DFT results

Crystal, Symmetry, Functional, Result
Al2Pd8Sb, "C2/m, monoclinic", r²SCAN, absorption of a small sphere in water (400 to 700 nm) 22 μm²/μm³; absorption of a small sphere in water (700 to 1350 nm) 5.6 μm²/μm³
Al5PdZr, "P4/mmm, tetragonal", r²SCAN, quadrupole coupling size (Pd) 39.4 MHz; highest NQR line (Pd) 11.8 MHz
Ba2NpO4, I4/mmm, r²SCAN, magnetic moment 0.43 μB/atom
La6AgIn, I4/mmm, r²SCAN, colour CIELAB (L*) 87; colour CIELAB (a*) -3; colour CIELAB (b*) 4; colour CIELAB (C*) 5
CaSc4Ir5, P4/mmm, r²SCAN, width of hyperbolic range 0.00 eV; mean interband ε2 from 800 to 2500 nm 52
AsN2Np2, "P-3m1, trigonal", r²SCAN, quadrupole coupling size (N) 0.061 MHz; highest NQR line (N) 0.054 MHz
BiClMgS2, "C2/m, monoclinic", r²SCAN, nearest neighbours (Mg–S) 2.53 Å; nearest neighbours (Mg–Cl) 2.57 Å; nearest neighbours (Bi–S) 2.60 Å
Cl6LiRhTl2, "P-3m1, trigonal", r2SCAN+rVV10, mean Bader charge (Li) 0.90 e; mean Bader charge (Tl) 0.79 e; mean Bader charge (Rh) 0.98 e; mean Bader charge (Cl) -0.58 e